| Crystal | Symmetry | Method | Remark | E_f [eV/atom] |
|---|---|---|---|---|
| WRh2 | I41/amd | PET-MAD-S 1.6 (machine-learned potential) | - | -0.2 |
| Ca9Te2SeC9 | P-62m | PBEsol | - | -0.5 |
| LaYAsSb | R3m | PBEsol | - | -1.4 |
| Nb2MnFe2Al | Cmcm | MS1 | doubtful: it includes the strain energy of another functional's geometry | -0.3 |